DFT results

In₂ZnSe₂S₂ (C2, no. 5) | r²SCAN and r²SCAN+rVV10 (remark: signs depend on the cell's orientation) | Pockels tensor component r12 (electronic part) 3.00 pm/V | Pockels tensor component r32 (electronic part) -2.66 pm/V | Pockels tensor component r61 (electronic part) 3.12 pm/V | Pockels tensor component r43 (electronic part) -2.66 pm/V | Pockels tensor component r41 (electronic part) 0.10 pm/V | Pockels tensor component r22 (electronic part) 0.22 pm/V
Al₄Sc₂Sr₆O₁₅ (C2, no. 5) | DFT (r2SCAN) (remark: signs depend on the cell's orientation) | Pockels tensor component r22 (electronic part) 0.25 pm/V | Pockels tensor component r12 (electronic part) 0.03 pm/V | Pockels tensor component r41 (electronic part) 0.06 pm/V | Pockels tensor component r61 (electronic part) 0.03 pm/V | Pockels tensor component r52 (electronic part) 0.06 pm/V | Pockels tensor component r63 (electronic part) 0.06 pm/V
InYTe₃ (Ama2, no. 40) | r²SCAN and r²SCAN+rVV10 (remark: signs depend on the cell's orientation) | Pockels tensor component r33 (electronic part) 3.29 pm/V | Pockels tensor component r23 (electronic part) -1.64 pm/V | Pockels tensor component r51 (electronic part) -2.44 pm/V | Pockels tensor component r13 (electronic part) -2.59 pm/V | Pockels tensor component r42 (electronic part) -1.16 pm/V
Ga₄SrO₇ (Pmn2₁, no. 31) | DFT (r2SCAN) (remark: signs depend on the cell's orientation) | Pockels tensor component r13 (electronic part) 0.36 pm/V | Pockels tensor component r33 (electronic part) -0.12 pm/V | Pockels tensor component r51 (electronic part) 0.36 pm/V | Pockels tensor component r23 (electronic part) -0.08 pm/V | Pockels tensor component r42 (electronic part) -0.08 pm/V
γ-PbGe₄O₉ | DFT (r2SCAN) (remark: signs depend on the cell's orientation) | Pockels tensor component r22 (electronic part) 0.13 pm/V | Pockels tensor component r61 (electronic part) -0.20 pm/V | Pockels tensor component r12 (electronic part) -0.20 pm/V | Pockels tensor component r63 (electronic part) -0.22 pm/V | Pockels tensor component r52 (electronic part) -0.22 pm/V | Pockels tensor component r41 (electronic part) -0.20 pm/V
Zn₂OS (I4̄2d, no. 122) | DFT (r2SCAN) (remark: signs depend on the cell's orientation) | Pockels tensor component r41 (electronic part) -0.44 pm/V | Pockels tensor component r63 (electronic part) -0.45 pm/V
Cs₂TeO₃ (P321, no. 150) | r²SCAN and r²SCAN+rVV10 (remark: signs depend on the cell's orientation) | Pockels tensor component r11 (electronic part) -0.76 pm/V | Pockels tensor component r41 (electronic part) 0.00 pm/V
BiMgBa₂Sb (Cmc2₁, no. 36) | r²SCAN and r²SCAN+rVV10 (remark: signs depend on the cell's orientation) | Pockels tensor component r23 (electronic part) 0.79 pm/V | Pockels tensor component r42 (electronic part) 0.77 pm/V | Pockels tensor component r33 (electronic part) 0.42 pm/V | Pockels tensor component r13 (electronic part) 0.03 pm/V | Pockels tensor component r51 (electronic part) 0.03 pm/V